Calculated properties

| crystal | system | theory | result |
|---|---|---|---|
| initially bare monoclinic HfO2(-111), then modified (added HF: 3.1 per nm²) | recoil ejection of HfF from the surface, kick along the outward normal to the group HfF as a whole, which has 5 Hf-O bonds to the surface and whose Hf lies 2.23 Å below the highest atom, 1.31 nm² cell at 0 K, one trajectory after a recoil of 25.49 eV, the departing fragment being the kicked atoms with any ligands that hung on them, less any that have broken away | r²SCAN molecular dynamics | force pulling the departing fragment back at t = 10.3 fs 5.11 eV/Å; force pulling the departing fragment back at t = 22.3 fs 6.58 eV/Å; force pulling the departing fragment back at t = 32.8 fs 7.42 eV/Å; force pulling the departing fragment back at t = 46.3 fs 7.91 eV/Å; force pulling the departing fragment back at t = 61.3 fs 6.47 eV/Å; force pulling the departing fragment back at t = 77.8 fs 3.60 eV/Å |
| initially clean W(110) with 1.2 O atoms added per nm² | recoil ejection of WO from the surface, outward-normal kick to the whole WO group incl. shared ligands, 10 W-W and 2 O-W bonds to the surface, W 1.16 Å below the highest atom, 0.85 nm² cell, 0 K, single trajectory at 11.56 eV recoil, departing fragment = kicked atoms plus ligands still attached, minus any that broke away | r²SCAN molecular dynamics | force pulling the departing fragment back at t = 16.13 fs 4.86 eV/Å; force pulling the departing fragment back at t = 33.46 fs 4.06 eV/Å; force pulling the departing fragment back at t = 54.46 fs 4.88 eV/Å; force pulling the departing fragment back at t = 78.46 fs 0.29 eV/Å; force pulling the departing fragment back at t = 105.46 fs 3.76 eV/Å; force pulling the departing fragment back at t = 138.46 fs 3.07 eV/Å |